First-principles data

DFT (r2SCAN) run on NiCuSn2 (space group Pmma, no. 51) finished: states at Fermi level with spin-orbit coupling = 0.43 per eV per atom
DFT (r2SCAN) run on SrPtIn3 (space group Pnma, no. 62) finished: states at Fermi level with spin-orbit coupling = 0.31 per eV per atom
DFT (r2SCAN) run on Na3U2TiS6 (space group C2/m) finished: states at Fermi level with spin-orbit coupling = 0.30 per eV per atom
r²SCAN+rVV10 run on AuHg3Br (space group R-3m, no. 166) finished: states at Fermi level with spin-orbit coupling = 0.17 per eV per atom
DFT (r2SCAN) run on La3Rh4Sn4 (space group I-43m, no. 217) finished: states at Fermi level with spin-orbit coupling = 0.45 per eV per atom
DFT (r2SCAN) run on Hf2TiInN (space group P4/mmm, no. 123) finished: states at Fermi level with spin-orbit coupling = 0.32 per eV per atom
DFT (r2SCAN) run on ScRhIrAl (space group F-43m, no. 216) finished: states at Fermi level with spin-orbit coupling = 0.09 per eV per atom, cohesive energy with spin-orbit coupling = 5.93 eV/atom
DFT (r2SCAN) run on Mn2PdPt9 (space group P4/mmm, no. 123) finished: states at Fermi level with spin-orbit coupling = 0.82 per eV per atom